Computed values

crystal, space group, system, theory, result
orthorhombic AgCuO4, #38, P = 7.5 GPa, DFT (PBEsol), density of electronic states g(E) within roughly 0.2 eV on either side of the Fermi level 0.698 states/eV per atom
tetragonal Al2Ga, #139, P = 2.5 GPa, MS2, density of electronic states g(E) within roughly 0.2 eV on either side of the Fermi level 0.382 states/eV per atom
Te3MoO12, R-3, -0.5% biaxial strain in the (0001) plane, PET-OMat-S (machine-learned potential), mean atomic volume 12.6 A^3/atom
tetragonal InN5Sc2Y2, #107, +2% biaxial strain parallel to (001), DFT (PBE), ΔE vs. the undeformed cell 9.874 meV/atom; average in-plane stress (σ_xx + σ_yy)/2 (tensile > 0) 5.603 GPa